DFT results

| Compound | Symmetry | System | Theory | Remark | Result |
|---|---|---|---|---|---|
| nickel tungstate (NiWO4) | No. 13 | under uniaxial strain of +1.5% in the [010] direction | r2SCAN meta-GGA | doubtful | hole effective mass (harmonic mean over directions) 2.243 mₑ |
| potassium hexafluorostannate (K2SnF6) | No. 164 | - | MACE-MPA-0 (machine-learned potential) | - | volume per atom 16.7 Å^3/atom |
| dinickel germanide (Ni2Ge) | No. 194 | - | WC | - | DOS within ~0.2 eV of E_F 0.620 states/eV per atom |
| Cu2SnSeS2 | No. 9 | - | r2SCAN meta-GGA | - | bulk modulus 70 GPa |
| Nb3WMo4 | No. 123 | - | DFT (PBEsol) | - | elastic stiffness constant C33 428.1 GPa; elastic stiffness constant C44 75.09 GPa; ν_H 0.325; longitudinal wave velocity of the polycrystalline aggregate 5.895 km/s; transverse wave speed c_T in a polycrystalline solid 3.004 km/s; θ_D from elastic constants 397.0 K |
| Mo2VSi2 | P4/mbm | - | WC | - | DOS within ~0.2 eV of E_F 0.845 states/eV per atom |
| inverse perovskite lithium barium hydride | - | - | SCAN | - | E_f -0.62 eV/atom |
| GeH2Br2 | C2/c | - | r2SCAN+D3(BJ) | - | Ge-site bond length averaged over the 2 nearest neighbours 1.510 Å |